Calculated properties

With BEEF-vdW, we obtain for the (0001) facet of Au2Co3Ta2 (R-3m) (film thickness 19.9 Å) (remark: doubtful: the cells may be in different spin or electronic states, so their differences needn't come from the stated change) a surface energy of 1.12 J/m².
With HSE, we obtain for Sn substituting for Al (8-fold site) in CoAgAl3 (P3m1) (1 in 18) a substitutional energy of 0.49 eV.
Calculations on In2NSr4 (I41/amd) with r2SCAN+D3(BJ)-ATM yield a density of electronic states g(E) within roughly 0.4 eV on either side of the Fermi level of 0.422 states/eV per atom.
With HSE, we obtain for a neutral In vacancy (next to 2 As and 2 P) in In4P3As (Pmm2) (32-atom cell, from the pure elements) (remark: doubtful: it includes the strain energy of another functional's geometry) a formation energy E_f of 4.97 eV.